{"formula": "aqueous conversion of [Sr(C2H3O2)(H2O)8]⁺ (capped square antiprismatic, singlet, ligand bound by 1 carboxyl O) to [Sr(C2H3O2)(H2O)7]⁺ (dodecahedral, singlet, ligand bound by 1 carboxyl O)", "case": "balanced by liquid water; ligand, in any protonation state: acetate", "xc": "LC-ωPBE-D3(BJ)/SMD//B3LYP-D4 with no outer waters", "remark": "not checked against measurements", "standard Gibbs energy difference (products − reactants) at 25 °C [kJ mol⁻¹]": -11.1}